{"compound": "amorphous mixed oxide of indium, gallium and zinc in the atomic proportions 2:3:1", "system": "In atom (bonded to 5 O; to 6 O without the defect; 2.60 Å from the defect) at an O vacancy with one H 3.4 Å away (charge -1; as H on metal; the missing O was bonded to 2 In, 1 Ga and 1 Zn; the metals nearest to the vacant site are In at 1.5 Å, In at 1.8 Å, In at 2.6 Å, In at 2.8 Å and Ga at 3.4 Å)", "method": "HSE06 on r2SCAN geometries", "remark": "such values missed their lab check, which had only other elements; a learned potential made the glass; metals trap two of the electrons, and in HSE06 such forms are almost never as stable as charge +1", "C_Q(¹¹⁵In) [MHz]": 178}
{"compound": "non-crystalline In-Zn oxide of metal composition In:Zn = 5:1", "system": "In atom (bonded to 4 O; to 5 O without the defect; 3.29 Å from the defect) at an O vacancy (charge +2; the missing O was bonded to 2 In and 1 Zn; nearest metals Zn at 2.3 Å, In at 2.5 Å, In at 2.9 Å, Zn at 3.2 Å and In at 3.2 Å)", "method": "HSE06 on r2SCAN geometries", "remark": "such values missed their lab check, which had only other elements; a learned potential made the glass", "C_Q(¹¹⁵In) [MHz]": -228}